Computed values

1. Al(CH3)2ClF(ads) → Al(CH3)ClF(ads) + CH3(ads) on Al3Ti(110) with Al termination: RPBE//rev-vdW-DF2 E_a from the adsorbed reactant 1.14 eV
2. formation of cyclo[C(CH2CH3)CH2CH2CH2CH2]* and H* from cyclo[CH(CH2CH3)CH2CH2CH2CH2]* on the CoAl(110) facet with Al/Co termination: RPBE//rev-vdW-DF2 (remark: the reactant is unbound in this method, so this means little) E_a from the adsorbed reactant 1.31 eV
3. splitting of Ti(NH3)Br4* into TiBr4* + NH3* on the mixed nitrogen/titanium-terminated TiN(100) surface: optB88-vdW//rev-vdW-DF2 (remark: the same calculation in rev-vdW-DF2 missed its lab check; only an estimate, as no saddle converged) E_a from the adsorbed reactant 0.82 eV
4. breakdown of Zn(C2H5)F already adsorbed on molybdenum (110) into ZnF* and C2H5*: optB88-vdW//rev-vdW-DF2 (remark: the same calculation in rev-vdW-DF2 missed its lab check) E_a from the adsorbed reactant 0.04 eV, energy of the activated complex relative to the reactant in the gas phase -1.80 eV
5. the reaction Ru(C2H5)Cp(CO)2* → RuCp(CO)2* + C2H5* on Ru(0001) precovered with 1.9 (Cp) per nm², 1.59 nm² cell: optB88-vdW//rev-vdW-DF2 (remark: the same calculation in rev-vdW-DF2 missed its lab check on clean surfaces' barriers) E_a from the adsorbed reactant 0.75 eV, energy of the activated complex relative to the reactant in the gas phase -1.95 eV, coverage-induced shift of the transition-state energy from its clean-surface value, both relative to the gas phase 0.20 eV
6. splitting of CHCHCH* into C2H2* + CH* on the mixed aluminum/rhodium-terminated RhAl(110) surface: rev-vdW-DF2 (remark: this method missed its lab check; the saddle has no imaginary mode on a rigid slab; the barrier may be too low, as DFT didn't follow the whole path) E_a from the adsorbed reactant 1.21 eV
7. scission of CH2OH* into CHOH* and H* on γ-TiAl(110) terminated by Al: r²SCAN+rVV10//rev-vdW-DF2 (remark: the same calculation in rev-vdW-DF2 missed its lab check; the slab's lower magnetic state isn't used) E_a from the adsorbed reactant 0.93 eV
8. the reaction H2O* → OH* + H* on Si-terminated Mo3Si(110): rev-vdW-DF2 (remark: this method missed its lab check) E_a from the adsorbed reactant 0.91 eV, energy of the activated complex relative to the reactant in the gas phase 0.31 eV
9. cyclopentadienyl dissociation to cyclo[CCHCHCHCH] + H on Al3Sc(111) (Al/Sc-terminated, all species adsorbed): optB88-vdW//rev-vdW-DF2 (remark: the same calculation in rev-vdW-DF2 missed its lab check) E_a from the adsorbed reactant 1.68 eV
10. surface reaction AlH(CH3)2F_ads → Al(CH3)2F_ads + H_ads on IrAl(110), Al/Ir termination: r²SCAN+rVV10//rev-vdW-DF2 (remark: the same calculation in rev-vdW-DF2 missed its lab check; a bond is so stretched that an adsorbate may be little more than its pieces) E_a from the adsorbed reactant 0.16 eV
11. the reaction Al(CH3CH(CH2)CH3)(acac)* → Al(CH3CH(CH2)CH3)* + acac* on Al-terminated θ-CuAl2(001), acac: acetylacetonate: optB88-vdW//rev-vdW-DF2 (remark: the same calculation in rev-vdW-DF2 missed its lab check; DFT didn't follow the whole path) E_a from the adsorbed reactant 0.93 eV
12. the reaction SiBrCl3* → SiBrCl2* + Cl* on Si-terminated TiSi(210) (axes b < c < a): rev-vdW-DF2 (remark: this method missed its lab check) E_a from the adsorbed reactant 0.40 eV, energy of the activated complex relative to the reactant in the gas phase -0.27 eV
13. the reaction Ir(CH2CHCH2)(CO)* → Ir(CH2CHCH2)* + CO* on Ir(211): r²SCAN+rVV10//rev-vdW-DF2 (remark: the same calculation in rev-vdW-DF2 missed its lab check) E_a from the adsorbed reactant 0.63 eV
14. surface reaction Al(N(CH3)2)F(ads) → Al(N(CH3)2)(ads) + F(ads) on RuAl(100) with Al termination: RPBE//rev-vdW-DF2 E_a from the adsorbed reactant 0.70 eV
15. the reaction CH2NH2* → CH2* + NH2* on Si-terminated C49-TiSi2(021) (axes a < c < b): rev-vdW-DF2 (remark: this method missed its lab check) E_a from the adsorbed reactant 1.51 eV
16. the reaction Ni(EtCp)* → Ni* + (EtCp)* on Ni/Si-terminated NiSi(111): RPBE//rev-vdW-DF2 (remark: the saddle has no imaginary mode on a rigid slab; DFT didn't follow the whole path) E_a from the adsorbed reactant 1.17 eV